| Formula | Symmetry | Theory | Remark | Average nearest-neighbor distance at the 4-coordinate Ge site [Å] |
|---|---|---|---|---|
| orthorhombic ordered Ge$_{0.5}$Si$_{0.5}$O$_2$ | C222$_1$ | r2SCAN | doubtful: two programs disagree under PBEsol | 1.738 |
| Ge2SSeTe2 | C2, monoclinic | PBEsol | - | 2.470 |
| monoclinic GeCO$_2$Cl | C2/m | r2SCAN | - | 2.314 |